First-principles data

Crystal & Symmetry & System & Method & Result \\
\hline
α-dibismuth trimolybdenum dodecaoxide & - & interstitial Al & r2SCAN, against HSE06's band edges & defect's deepest level, from the nearer band edge 1.08 eV \\
orthorhombic Ho1 Ni1 Si2 & Cmcm & - & r²SCAN & volume 15.9 Å³ per atom \\